First-principles data

## Mn2Fe2PdNi (P2/m)
DFT-LDA results
density of states N(E) averaged over approximately EF ± 0.2 eV: 1.266 states/eV per atom
degree of spin polarisation around EF: 1.23 %
largest atomic spin magnetic moment: 0.137 μ_B

## Tl4Bi (P-3m1)
r2SCAN+SOC results
density of states N(E) averaged over approximately EF ± 0.2 eV: 0.479 states/eV per atom

## V2Pt3Zn (P4/mmm)
GGA-PBEsol results
density of states N(E) averaged over approximately EF ± 0.2 eV: 0.600 states/eV per atom
Voigt–Reuss–Hill shear modulus: 120.7 GPa
E_VRH: 310.1 GPa
single-crystal elastic constant C11: 490.4 GPa
single-crystal elastic constant C12: 87.41 GPa
single-crystal elastic constant C13: 162.6 GPa

## Pd4NiAu (P4/mmm)
HSE06 hybrid DFT results
density of states N(E) averaged over approximately EF ± 0.2 eV: 0.381 states/eV per atom
degree of spin polarisation around EF: -30.09 %
largest atomic spin magnetic moment: 1.421 μ_B

## SrAgSi3 (I4mm)
GGA-PBEsol results
density of states N(E) averaged over approximately EF ± 0.2 eV: 0.229 states/eV per atom
orientationally averaged unscreened plasma frequency: 5.256 eV
in-plane Drude plasma frequency: 6.168 eV
Drude plasma frequency for light polarized along c: 2.606 eV
product of resistivity and electron mean free path, averaged over directions: 17.86 10⁻¹⁶ Ω m²
(ρλ)_ab: 13.45 10⁻¹⁶ Ω m²

## CsCl-type CoSi (Pm-3m), -1.5% biaxial strain in the (001) plane
HSE06 hybrid DFT results
density of states N(E) averaged over approximately EF ± 0.2 eV: 0.095 states/eV per atom
degree of spin polarisation around EF: 49.34 %
largest atomic spin magnetic moment: 1.075 μ_B
energy relative to the unstrained structure: 4.254 meV/atom
avg. in-plane stress (+ = tension): -4.894 GPa

## Ru3Co2Al5 (P4/mmm)
HISS results
density of states N(E) averaged over approximately EF ± 0.2 eV: 0.287 states/eV per atom

## RhNiAg4 (Pmmm), on the lattice of RhPdAg4
GGA-PBEsol results
density of states N(E) averaged over approximately EF ± 0.2 eV: 0.844 states/eV per atom
largest atomic spin magnetic moment: 0.529 μ_B

## Ga2InSb2 (P-3m1)
WC results
density of states N(E) averaged over approximately EF ± 0.2 eV: 0.393 states/eV per atom

## NaMoCl6 (R-3), +2% [0001] uniaxial strain
DFT-LDA results
density of states N(E) averaged over approximately EF ± 0.2 eV: 0.729 states/eV per atom
degree of spin polarisation around EF: 92.82 %
largest atomic spin magnetic moment: 0.809 μ_B
energy relative to the unstrained structure: 1.056 meV/atom
stress along the uniaxial loading direction (positive for tension): 0.670 GPa

## Ti4PtAg (P4/mmm)
BEEF-vdW results
density of states N(E) averaged over approximately EF ± 0.2 eV: 0.633 states/eV per atom

## CaCu2C2 (Fddd)
HSE06 hybrid DFT results
density of states N(E) averaged over approximately EF ± 0.2 eV: 0.380 states/eV per atom